wurtzite aluminum nitride (P63mc), Al-site Co (CoAl), charge +1, spin 5/2, about C3v symmetry, nucleus: Co with 4 N at 1.90 Å, part of the defect and with the most spin / r2SCAN on HSE06 geometries (remark: not checked against measurements) / quadrupole coupling eQVzz/h of ⁵⁹Co: 11.9 MHz